Computed values

Formula & Symmetry & Functional & Remark & Energy of mixing from TiPt8 and TiAu8 in the I4/mmm structure [meV/atom] \\
\hline
monoclinic Au$_4$Pt$_4$Ti & Cm & OFR2 & doubtful: it includes the strain energy of another functional's geometry & -15.62 \\